Relaxed structures from a DFT study of these cases:
- triethylaluminium adsorbed on a full inhibitor layer of butanethiol (bound by BuSH → C4H9S* + ½ H2; 6.1 per nm²) on bare W(110)
- the reaction AlEt3 → C6H14Al* + H* (by C-H scission; AlEt3 = triethylaluminium) at a full inhibitor layer of butanethiol (bound by BuSH → C4H9S* + ½ H2; 6.1 per nm²) on bare W(110)
- the reaction [C4H9S]* + AlEt3 → Et* + [C4H9S]AlEt2 (AlEt3 = triethylaluminium) at a full inhibitor layer of butanethiol (bound by BuSH → C4H9S* + ½ H2; 6.1 per nm²) on bare W(110)
- the reaction AlEt3 → AlEt2* + Et* (AlEt3 = triethylaluminium) at a full inhibitor layer of butanethiol (bound by BuSH → C4H9S* + ½ H2; 6.1 per nm²) on bare W(110)
- triethylaluminium adsorbed on a full inhibitor layer of butanethiol (bound by BuSH → C4H9S* + ½ H2; 6.1 per nm²), less one molecule per cell, on bare W(110)
- the reaction AlEt3 → C6H14Al* + H* (by C-H scission; AlEt3 = triethylaluminium) at a full inhibitor layer of butanethiol (bound by BuSH → C4H9S* + ½ H2; 6.1 per nm²), less one molecule per cell, on bare W(110)
- the reaction [C4H9S]* + AlEt3 → Et* + [C4H9S]AlEt2 (AlEt3 = triethylaluminium) at a full inhibitor layer of butanethiol (bound by BuSH → C4H9S* + ½ H2; 6.1 per nm²), less one molecule per cell, on bare W(110)

They can include metastable forms and reference structures, such as a clean host or a free molecule. Learned potentials proposed many of the starting structures, and made any amorphous part.

A slab (C32H72S8W84), relaxed in r2SCAN+rVV10 with the first 42 atoms held:
196
Lattice="12.9382 0 0 -5.9863 11.47 0 0 0 27.5" pbc="T T F"
W 3.862 0.273 6
W 11.586 0.819 6
W 6.373 1.365 6
W 1.159 1.912 6
W 8.883 2.458 6
W 3.669 3.004 6
W -1.545 3.55 6
W 6.179 4.096 6
W 0.965 4.643 6
W 8.69 5.189 6
W 3.476 5.735 6
W -1.738 6.281 6
W 5.986 6.827 6
W 0.772 7.374 6
W 8.497 7.92 6
W 3.283 8.466 6
W -1.931 9.012 6
W 5.793 9.558 6
W 0.579 10.104 6
W -4.635 10.651 6
W 3.09 11.197 6
W 0 0 8.235
W 7.724 0.546 8.235
W 2.51 1.092 8.235
W 10.235 1.639 8.235
W 5.021 2.185 8.235
W -0.193 2.731 8.235
W 7.531 3.277 8.235
W 2.317 3.823 8.235
W 10.042 4.37 8.235
W 4.828 4.916 8.235
W -0.386 5.462 8.235
W 7.338 6.008 8.235
W 2.124 6.554 8.235
W -3.09 7.101 8.235
W 4.635 7.647 8.235
W -0.579 8.193 8.235
W 7.145 8.739 8.235
W 1.931 9.285 8.235
W -3.283 9.832 8.235
W 4.441 10.378 8.235
W -0.772 10.924 8.235
W 3.115 11.194 10.443
W 3.88 0.287 10.484
W 11.585 0.826 10.472
W 6.377 1.367 10.468
W 1.156 1.891 10.485
W 8.871 2.472 10.451
W 3.661 3.012 10.464
W -1.534 3.552 10.48
W 6.157 4.089 10.482
W 0.942 4.632 10.469
W 8.694 5.181 10.467
W 3.471 5.744 10.475
W -1.745 6.288 10.482
W 5.98 6.83 10.465
W 0.767 7.362 10.471
W 8.489 7.915 10.462
W 3.275 8.472 10.46
W -1.928 8.998 10.472
W 5.8 9.57 10.493
W 0.585 10.095 10.472
W -4.617 10.645 10.456
W 7.745 0.535 12.598
W 2.517 1.099 12.625
W 10.23 1.654 12.611
W 2.33 3.797 12.625
W 4.84 4.911 12.648
W 7.323 6.013 12.64
W 2.14 6.57 12.597
W 7.142 8.737 12.624
W 1.929 9.262 12.62
W -3.294 9.818 12.635
W -0.184 2.755 12.71
W 7.567 3.303 12.683
W 10.025 4.384 12.681
W -0.361 5.422 12.705
W -3.083 7.099 12.686
W 4.609 7.636 12.69
W -0.544 8.185 12.708
W 4.403 10.326 12.667
W -0.787 10.836 12.657
W 5.057 2.18 12.784
W -5.975 11.453 12.758
S 11.185 0.356 14.392
S 6.186 0.701 14.399
S 3.877 3.555 14.501
S 6.304 7.278 14.467
S -4.242 11.155 14.514
S 8.857 3.522 14.728
S -1.691 7.261 14.687
S 0.153 4.137 14.759
H 7.439 5.262 15.647
H 4.478 5.603 15.657
H 7.269 9.185 15.682
H -1.406 9.444 15.744
H 3.235 1.094 15.804
H 1.568 1.688 15.847
H -1.824 4.837 15.935
C 2.196 0.798 15.96
H 11.277 3.076 16.001
C 4.424 4.561 15.982
C 8.349 4.777 16.001
C 7.03 8.158 15.966
C -1.924 8.528 16.042
C -1.123 4.02 16.103
H 9.141 5.531 16.054
H 7.964 7.619 16.144
H -2.996 8.734 16.099
C 11.592 0.303 16.193
C 6.741 0.577 16.153
H 7.592 1.262 16.194
H 5.428 4.202 16.22
H 1.127 11.02 16.218
H 12.329 1.099 16.334
H 6.102 10.809 16.318
H 2.462 4.765 16.808
H 5.179 8.652 16.944
H 9.913 1.407 16.955
H 3.706 11.131 16.971
C 10.426 0.457 17.143
H 5.327 1.898 17.093
C 3.436 4.368 17.114
C 6.083 8.061 17.141
H 4.872 0.199 17.155
C 5.723 0.884 17.228
H 5.745 7.024 17.236
H -0.306 7.747 17.214
C 1.984 0.072 17.274
H 3.288 3.297 17.295
H 7.289 3.403 17.27
C 8.142 4.091 17.338
C -1.385 7.921 17.324
H -4.987 11.067 17.273
H -3.277 10.729 17.363
C -0.439 4.154 17.451
H 0.092 5.113 17.495
H -1.835 6.93 17.465
H 0.332 3.38 17.553
H 9.013 3.469 17.571
H 4.043 6.111 18.22
H 6.995 5.647 18.272
H 1.375 1.819 18.367
C 3.897 5.042 18.403
H 7.012 9.552 18.388
H -1.232 9.763 18.438
C 2.083 0.992 18.485
H 3.076 1.449 18.515
H 10.925 3.143 18.505
C 7.907 5.078 18.475
H 8.724 5.81 18.486
C 6.73 8.498 18.453
C 10.949 0.401 18.58
C 6.391 0.763 18.597
H 7.275 1.408 18.607
C -1.42 4.056 18.615
H -2.134 4.885 18.554
H 7.667 7.95 18.591
C -1.654 8.759 18.569
H 11.75 1.141 18.693
H 4.879 4.642 18.69
H -2.737 8.894 18.68
H 5.431 10.896 18.743
H 0.78 11.21 18.717
H 1.943 5.305 19.289
H 9.41 1.609 19.518
C 2.905 4.854 19.541
H 4.855 8.766 19.52
C 9.885 0.632 19.64
H 3.112 11.347 19.578
H 5.079 2.124 19.665
H 2.724 3.793 19.736
H -0.005 7.987 19.749
C 5.822 8.273 19.656
C 1.807 0.267 19.796
H 4.647 0.423 19.846
C 5.488 1.114 19.769
H 6.997 3.665 19.845
C 7.803 4.403 19.835
H 5.628 7.208 19.801
C -1.087 8.12 19.83
H -5.199 11.344 19.817
H -3.5 10.892 19.932
C -0.745 4.055 19.98
H -1.525 7.132 19.995
H -0.04 3.224 20.068
H 8.731 3.881 20.083
H -0.185 4.978 20.146
H 3.26 5.311 20.467
H 10.313 0.592 20.644
H 7.604 5.124 20.631
H 6.269 8.661 20.574
H 1.924 0.933 20.654
H 6.037 1.075 20.713
H -1.286 8.725 20.717
H -1.476 3.96 20.787

A slab (AlC38H87S8W84), relaxed in r2SCAN+rVV10 with the first 42 atoms held:
218
Lattice="12.9382 0 0 -5.9863 11.47 0 0 0 30" pbc="T T F"
W 3.862 0.273 6
W 11.586 0.819 6
W 6.373 1.365 6
W 1.159 1.912 6
W 8.883 2.458 6
W 3.669 3.004 6
W -1.545 3.55 6
W 6.179 4.096 6
W 0.965 4.643 6
W 8.69 5.189 6
W 3.476 5.735 6
W -1.738 6.281 6
W 5.986 6.827 6
W 0.772 7.374 6
W 8.497 7.92 6
W 3.283 8.466 6
W -1.931 9.012 6
W 5.793 9.558 6
W 0.579 10.104 6
W -4.635 10.651 6
W 3.09 11.197 6
W 0 0 8.235
W 7.724 0.546 8.235
W 2.51 1.092 8.235
W 10.235 1.639 8.235
W 5.021 2.185 8.235
W -0.193 2.731 8.235
W 7.531 3.277 8.235
W 2.317 3.823 8.235
W 10.042 4.37 8.235
W 4.828 4.916 8.235
W -0.386 5.462 8.235
W 7.338 6.008 8.235
W 2.124 6.554 8.235
W -3.09 7.101 8.235
W 4.635 7.647 8.235
W -0.579 8.193 8.235
W 7.145 8.739 8.235
W 1.931 9.285 8.235
W -3.283 9.832 8.235
W 4.441 10.378 8.235
W -0.772 10.924 8.235
W 8.858 2.478 10.424
W 8.699 5.186 10.449
W 3.1 11.184 10.45
W 3.879 0.287 10.483
W 11.58 0.818 10.471
W 6.37 1.371 10.462
W 1.147 1.885 10.491
W 3.651 3.013 10.465
W -1.53 3.55 10.474
W 6.153 4.091 10.479
W 0.944 4.624 10.476
W 3.468 5.739 10.473
W -1.735 6.297 10.473
W 5.979 6.827 10.47
W 0.779 7.37 10.486
W 8.491 7.916 10.465
W 3.296 8.481 10.471
W -1.921 8.999 10.474
W 5.81 9.572 10.503
W 0.573 10.098 10.475
W -4.62 10.633 10.461
W 7.716 0.591 12.565
W 2.531 1.076 12.629
W 10.175 1.68 12.564
W 2.312 3.78 12.623
W 7.352 5.985 12.622
W 2.156 6.581 12.631
W -3.284 9.816 12.631
W -0.229 2.707 12.741
W 7.576 3.315 12.681
W 10.036 4.405 12.652
W 4.829 4.914 12.66
W -0.362 5.404 12.67
W -3.064 7.1 12.679
W 4.642 7.581 12.653
W 7.161 8.688 12.667
W 1.946 9.244 12.698
W -0.793 10.868 12.659
W 5.037 2.193 12.774
W -0.533 8.205 12.76
W 4.346 10.426 12.76
W -5.915 11.43 12.755
H 5.435 9.163 13.561
S 11.368 0.699 14.358
S 6.193 0.845 14.417
S 3.912 3.556 14.503
S 6.324 7.056 14.512
C 3.007 9.838 14.543
S -4.23 11.121 14.521
S 8.962 3.519 14.7
S 0.243 4.17 14.698
S -1.816 7.368 14.737
H 2.697 10.794 14.992
Al 1.285 8.553 15.169
H 3.911 8.013 15.356
H 2.41 6.151 15.553
C 3.815 9.072 15.602
H 4.827 9.469 15.68
H 1.693 1.708 15.801
H -3.423 8.817 15.823
H 3.261 0.884 15.929
H 6.925 2.487 15.923
H -1.832 3.895 15.908
H 4.576 5.434 15.872
H 9.109 5.614 15.914
H 0.728 6.282 15.946
H 6.982 9.002 15.87
C 2.18 0.745 15.983
H 7.467 4.947 15.966
C 7.008 7.922 16.048
C -2.391 8.562 16.048
H -1.797 9.472 15.976
C 11.477 1.171 16.143
C 6.672 1.446 16.12
C 4.51 4.365 16.083
C 8.526 4.704 16.077
C 1.682 6.804 16.051
H 8.046 7.594 16.083
H 10.865 2.073 16.168
H 5.519 3.978 16.243
C -0.897 4.386 16.159
H -1.096 5.459 16.154
H 7.604 0.912 16.31
H -0.416 1.437 16.289
H -0.018 10.425 16.286
H 3.381 9.145 16.605
C 0.583 9.616 16.701
H 3.966 11.345 16.893
H 2.616 4.55 17.011
H 4.823 1.927 17.086
C 10.968 0.175 17.158
C 3.572 4.079 17.235
H 5.189 7.771 17.19
H -0.135 8.939 17.164
H 5.584 10.732 17.156
H -5.296 11.271 17.218
C 1.751 0.067 17.271
C 5.699 1.307 17.27
H 3.365 3.01 17.313
C 6.246 7.511 17.29
H 5.344 0.28 17.367
H 8.424 3.036 17.434
H 0.796 3.938 17.414
C 8.826 4.053 17.42
H 6.286 6.422 17.386
H -2.952 7.026 17.441
H -1.249 7.375 17.421
C -2.234 7.853 17.386
H -3.691 10.596 17.365
C -0.296 3.941 17.485
H 9.906 3.939 17.54
C 1.986 6.927 17.543
H 2.15 10.928 17.483
H -0.581 2.911 17.698
H 2.964 7.375 17.742
C 1.472 10.144 17.824
H 1.242 7.547 18.044
H 1.971 5.967 18.059
H 2.103 9.37 18.259
H 1.439 1.868 18.403
C 1.999 0.932 18.503
H 3.056 1.211 18.528
H 6.568 2.808 18.545
H 7.18 4.884 18.522
H 4.344 5.664 18.465
H 6.769 9.242 18.459
H -1.75 9.626 18.507
C 10.975 0.79 18.558
H 7.353 1.254 18.645
C 6.372 1.735 18.578
H 10.359 1.698 18.553
C 4.144 4.594 18.555
C 8.27 4.826 18.611
H -1.753 5.102 18.589
H 8.624 5.861 18.573
C 6.801 8.15 18.559
C -2.388 8.74 18.617
H 5.114 4.117 18.723
C -0.703 4.81 18.678
H -0.137 5.744 18.652
H 7.858 7.89 18.663
H -3.414 9.108 18.678
H 0.894 10.565 18.655
H 11.991 1.116 18.802
H 3.457 11.006 19.451
C 4.491 11.304 19.632
H 2.346 4.954 19.721
H 4.975 7.937 19.715
H 5.096 10.395 19.659
C 1.634 0.246 19.813
C 5.562 1.399 19.821
H 4.616 1.94 19.84
H 2.946 3.303 19.832
C 3.253 4.349 19.766
C 6.042 7.716 19.806
H -5.383 11.351 19.8
H 5.335 0.33 19.866
H -0.993 7.685 19.899
C -2.037 8.009 19.907
H 8.336 3.163 20.008
C -0.487 4.099 20.008
C 8.643 4.211 19.954
H 6.142 6.639 19.966
H -2.656 7.116 20.035
H -3.703 10.86 20.005
H -1.14 3.227 20.096
H 0.541 3.743 20.105
H 9.721 4.245 20.116
H 10.527 0.295 20.621
H 1.731 0.932 20.658
H 6.11 1.664 20.729
H 3.772 4.604 20.692
H 6.415 8.223 20.699
H 8.166 4.742 20.781
H -2.184 8.646 20.782
H -0.692 4.757 20.856

A slab (AlC38H87S8W84), relaxed in r2SCAN+rVV10 with the first 42 atoms held:
218
Lattice="12.9382 0 0 -5.9863 11.47 0 0 0 30" pbc="T T F"
W 3.862 0.273 6
W 11.586 0.819 6
W 6.373 1.365 6
W 1.159 1.912 6
W 8.883 2.458 6
W 3.669 3.004 6
W -1.545 3.55 6
W 6.179 4.096 6
W 0.965 4.643 6
W 8.69 5.189 6
W 3.476 5.735 6
W -1.738 6.281 6
W 5.986 6.827 6
W 0.772 7.374 6
W 8.497 7.92 6
W 3.283 8.466 6
W -1.931 9.012 6
W 5.793 9.558 6
W 0.579 10.104 6
W -4.635 10.651 6
W 3.09 11.197 6
W 0 0 8.235
W 7.724 0.546 8.235
W 2.51 1.092 8.235
W 10.235 1.639 8.235
W 5.021 2.185 8.235
W -0.193 2.731 8.235
W 7.531 3.277 8.235
W 2.317 3.823 8.235
W 10.042 4.37 8.235
W 4.828 4.916 8.235
W -0.386 5.462 8.235
W 7.338 6.008 8.235
W 2.124 6.554 8.235
W -3.09 7.101 8.235
W 4.635 7.647 8.235
W -0.579 8.193 8.235
W 7.145 8.739 8.235
W 1.931 9.285 8.235
W -3.283 9.832 8.235
W 4.441 10.378 8.235
W -0.772 10.924 8.235
W 8.863 2.474 10.43
W 8.695 5.183 10.45
W 3.878 0.288 10.486
W 11.594 0.82 10.488
W 6.375 1.369 10.468
W 1.141 1.889 10.499
W 3.65 3.012 10.464
W -1.53 3.548 10.475
W 6.154 4.086 10.481
W 0.941 4.628 10.478
W 3.465 5.739 10.469
W -1.738 6.3 10.464
W 5.984 6.822 10.461
W 0.774 7.375 10.481
W 8.497 7.913 10.451
W 3.287 8.469 10.454
W -1.927 9.005 10.481
W 5.811 9.567 10.486
W 0.569 10.099 10.478
W -4.623 10.639 10.478
W 3.107 11.182 10.452
W 7.737 0.587 12.583
W 2.519 1.085 12.628
W 10.21 1.649 12.58
W 2.327 3.789 12.642
W 10.034 4.407 12.635
W 7.336 5.998 12.616
W 2.148 6.572 12.627
W 4.619 7.581 12.623
W 7.134 8.693 12.645
W -3.294 9.812 12.646
W 7.58 3.305 12.69
W 4.834 4.907 12.658
W -0.377 5.443 12.655
W -3.07 7.106 12.669
W 1.946 9.24 12.683
W 4.336 10.373 12.704
W -0.791 10.868 12.66
W 5.027 2.195 12.767
W -0.191 2.762 12.787
W -0.529 8.205 12.769
W 6.953 11.4 12.816
H 6.171 9.993 13.747
S 6.195 0.878 14.419
S 11.635 1.234 14.429
S 3.92 3.568 14.518
S 6.31 7.211 14.46
C 3.064 9.917 14.498
S -4.153 11.19 14.542
S 8.946 3.628 14.702
S 0.358 4.292 14.674
S -1.774 7.263 14.706
H 2.724 10.887 14.897
Al 1.342 8.674 15.193
H 4.02 8.165 15.393
H 2.474 6.305 15.63
C 3.9 9.23 15.593
H 4.908 9.653 15.658
H 3.143 1.287 15.828
H 4.578 5.525 15.793
H 8.973 5.795 15.788
H 10.178 0.129 15.905
H 6.904 2.593 15.86
H 7.381 5.028 15.908
H -3.291 8.691 15.948
H 6.956 9.124 15.851
C 2.212 0.762 16.049
H -1.437 3.344 16.02
C 8.455 4.859 16.009
H 0.786 6.421 16.009
C 6.978 8.044 16.019
H -1.648 9.316 15.998
C 10.857 0.957 16.093
H 1.402 1.497 16.073
C 6.683 1.552 16.094
C 4.523 4.465 16.05
H -1.373 5.106 16.098
C 1.737 6.953 16.122
H 8.017 7.718 16.052
C -2.248 8.413 16.089
H 10.249 1.856 16.228
H 5.536 4.093 16.218
C -0.776 4.193 16.161
H 7.631 1.051 16.285
H 0.023 10.553 16.316
H 3.465 9.335 16.593
C 0.663 9.768 16.717
H 2.649 4.691 17.03
H 4.845 2.022 17.095
H 5.147 7.798 17.125
H 6.428 11.304 17.055
C 3.606 4.214 17.229
H -0.016 9.088 17.234
C 11.762 0.687 17.267
C 5.74 1.428 17.27
H 3.388 3.148 17.325
C 6.217 7.622 17.256
H -4.481 10.653 17.34
H -2.742 10.832 17.293
C -3.677 11.398 17.313
H 5.414 0.398 17.415
H 8.508 3.242 17.422
C 8.834 4.286 17.365
H 9.919 4.257 17.436
H 6.334 6.546 17.398
H -2.673 6.787 17.419
H -0.991 7.247 17.383
C -2.008 7.659 17.389
H 2.31 11.066 17.372
H -0.53 1.547 17.452
H 0.683 3.263 17.457
C 0.008 4.127 17.459
H 0.648 5.006 17.53
C 2.044 7.105 17.611
H 3.002 7.601 17.793
C 1.605 10.338 17.779
H 2.088 6.157 18.149
H 1.278 7.698 18.114
H 6.569 9.441 18.33
H 2.209 9.563 18.25
H 4.421 5.803 18.425
H 4.4 10.917 18.363
C 10.904 0.401 18.504
H 3.039 1.542 18.525
C 6.454 1.917 18.535
H 6.616 2.992 18.461
C 4.233 4.732 18.523
H 7.172 5.063 18.483
H 8.578 6.093 18.519
C 6.688 8.365 18.5
C 2.252 0.786 18.574
H 10.115 1.162 18.57
H 1.306 1.336 18.59
H 7.452 1.469 18.573
H -1.547 3.21 18.645
H 5.212 4.263 18.642
C 8.263 5.044 18.559
H 7.761 8.197 18.644
H -1.542 9.359 18.613
H 1.067 10.834 18.594
C -0.892 4.087 18.691
H -1.55 4.96 18.664
C -2.203 8.487 18.652
H -3.221 8.883 18.677
H 4.856 8.133 19.639
C 11.691 0.377 19.806
C 5.714 1.591 19.822
H 4.719 2.036 19.839
H 3.074 3.442 19.839
C 3.409 4.48 19.778
H 2.521 5.108 19.805
C 5.929 7.958 19.756
H 6.479 11.08 19.787
H 5.596 0.511 19.94
C 8.658 4.437 19.901
H -0.899 7.309 19.919
C -1.922 7.694 19.921
H -4.317 10.659 19.928
H -2.593 11.008 19.934
C -3.581 11.464 19.865
H 12.181 1.336 19.99
H 8.366 3.386 19.956
C -0.131 4.092 20.008
H -2.596 6.838 20.01
H 6.069 6.895 19.97
H 0.6 3.281 20.054
H 9.736 4.484 20.06
H 0.41 5.03 20.139
H 6.267 8.522 20.628
H 11.037 0.168 20.655
H 2.271 0.637 20.738
H 6.257 1.965 20.694
H 3.993 4.694 20.677
H 8.177 4.961 20.73
H -2.047 8.309 20.815
H -0.81 3.98 20.857

A slab (C32H72S8W84), relaxed in r2SCAN+rVV10 with the first 42 atoms held:
196
Lattice="12.9382 0 0 -5.9863 11.47 0 0 0 27.5" pbc="T T F"
W 3.862 0.273 6
W 11.586 0.819 6
W 6.373 1.365 6
W 1.159 1.912 6
W 8.883 2.458 6
W 3.669 3.004 6
W -1.545 3.55 6
W 6.179 4.096 6
W 0.965 4.643 6
W 8.69 5.189 6
W 3.476 5.735 6
W -1.738 6.281 6
W 5.986 6.827 6
W 0.772 7.374 6
W 8.497 7.92 6
W 3.283 8.466 6
W -1.931 9.012 6
W 5.793 9.558 6
W 0.579 10.104 6
W -4.635 10.651 6
W 3.09 11.197 6
W 0 0 8.235
W 7.724 0.546 8.235
W 2.51 1.092 8.235
W 10.235 1.639 8.235
W 5.021 2.185 8.235
W -0.193 2.731 8.235
W 7.531 3.277 8.235
W 2.317 3.823 8.235
W 10.042 4.37 8.235
W 4.828 4.916 8.235
W -0.386 5.462 8.235
W 7.338 6.008 8.235
W 2.124 6.554 8.235
W -3.09 7.101 8.235
W 4.635 7.647 8.235
W -0.579 8.193 8.235
W 7.145 8.739 8.235
W 1.931 9.285 8.235
W -3.283 9.832 8.235
W 4.441 10.378 8.235
W -0.772 10.924 8.235
W 3.271 8.468 10.448
W 3.115 11.198 10.443
W 3.879 0.285 10.482
W 11.582 0.828 10.467
W 6.376 1.366 10.467
W 1.154 1.896 10.476
W 8.876 2.47 10.465
W 3.66 3.015 10.468
W -1.537 3.556 10.469
W 6.157 4.086 10.486
W 0.945 4.638 10.464
W 8.691 5.179 10.47
W 3.473 5.743 10.477
W -1.747 6.291 10.484
W 5.983 6.826 10.464
W 0.766 7.366 10.469
W 8.49 7.916 10.464
W -1.931 9.001 10.48
W 5.794 9.564 10.485
W 0.583 10.095 10.471
W -4.628 10.652 10.474
W 7.747 0.534 12.6
W 2.518 1.101 12.62
W 10.253 1.646 12.643
W 2.329 3.811 12.639
W 7.327 6.007 12.635
W 2.14 6.573 12.598
W 7.156 8.734 12.617
W 1.94 9.267 12.605
W -3.295 9.811 12.648
W 4.431 10.358 12.634
W -0.189 2.736 12.67
W 7.564 3.298 12.697
W 10.029 4.365 12.676
W 4.835 4.911 12.658
W -0.358 5.43 12.683
W -3.071 7.094 12.698
W 4.606 7.651 12.674
W -0.545 8.19 12.721
W -0.784 10.844 12.656
W 6.951 11.459 12.746
W 5.048 2.174 12.779
S 6.195 0.707 14.402
S 6.268 7.294 14.447
S 11.093 0.358 14.54
S 3.893 3.535 14.511
S -4.286 11.267 14.515
S 8.867 3.53 14.737
S 0.2 4.127 14.689
S -1.699 7.285 14.721
H 3.183 10.835 15.597
H 7.489 5.284 15.708
H 4.551 5.567 15.676
H 6.767 9.311 15.719
H -1.501 9.503 15.718
H 1.096 1.707 15.807
H -1.841 4.582 15.885
C 4.209 10.971 15.949
C 1.797 0.897 16.026
C 4.481 4.524 15.991
C 8.41 4.796 16.027
H 9.206 5.548 16.048
C 6.829 8.247 15.96
C -2.016 8.587 16.021
H -3.092 8.784 16.016
H 2.806 1.31 16.057
H -1.356 2.884 16.081
C -1.003 3.918 16.094
H 7.88 7.972 16.087
H 4.667 9.988 16.063
C 6.576 0.534 16.202
H 5.483 4.146 16.21
H 7.477 1.14 16.337
H 0.853 10.946 16.303
H 2.538 4.766 16.843
H 4.928 8.061 16.948
H 4.583 0.336 16.982
H 9.841 1.323 17.014
H 5.198 1.984 16.971
C 3.505 4.346 17.136
H -5.479 11.04 17.1
C 10.284 0.339 17.208
C 5.479 0.942 17.157
C 5.985 7.849 17.152
C 1.435 0.125 17.277
H 3.333 3.278 17.318
H 7.413 3.4 17.325
H 6.052 6.765 17.277
H -0.445 7.964 17.345
C 8.261 4.097 17.368
C -0.327 4.279 17.404
H -0.003 5.327 17.369
C -1.538 8.055 17.361
H 11.337 0.52 17.459
H 0.581 3.682 17.533
H -1.924 7.037 17.505
H -3.781 10.843 17.483
H 9.147 3.48 17.554
H 2.549 10.972 18.138
H 4.174 6.071 18.221
H 0.405 1.697 18.315
H 6.26 9.627 18.315
C 3.999 5.011 18.416
H 7.133 5.615 18.39
C 6.419 8.55 18.434
H -1.648 9.952 18.376
C 3.6 11.148 18.392
C 1.257 1.033 18.491
H -2.13 4.718 18.482
C 8.064 5.061 18.533
H 8.864 5.812 18.524
C -1.973 8.919 18.54
C 5.944 0.787 18.605
H 2.132 1.684 18.589
H 11.292 3.037 18.561
C -1.259 4.063 18.593
H 7.499 8.419 18.57
H -3.068 8.947 18.576
H 4.038 10.16 18.565
H 6.866 1.363 18.746
H 4.973 4.585 18.693
H 0.224 11.21 18.789
H 2.064 5.339 19.317
H 3.983 0.647 19.518
H 9.23 1.502 19.507
H 4.633 2.286 19.46
C 4.897 1.236 19.614
C 3.016 4.868 19.567
H 4.6 8.147 19.554
C 9.68 0.517 19.659
C 5.683 8.055 19.672
H 7.081 11.133 19.743
C 1.044 0.26 19.786
H 2.811 3.817 19.788
H 10.723 0.675 19.948
H 7.238 3.601 19.909
C -0.6 4.316 19.941
C 8.031 4.355 19.882
H 5.902 7.002 19.866
C -1.43 8.412 19.869
H -0.337 8.391 19.864
H -0.235 5.343 20.015
H -4.114 11.041 19.977
H 0.254 3.652 20.091
H 8.977 3.845 20.08
H -1.777 7.393 20.066
H 9.168 0.042 20.499
H 3.394 5.335 20.479
H 0.961 0.931 20.643
H 5.258 1.129 20.639
H 5.971 8.624 20.558
H 7.851 5.056 20.7
H -1.749 9.04 20.703
H -1.301 4.152 20.764
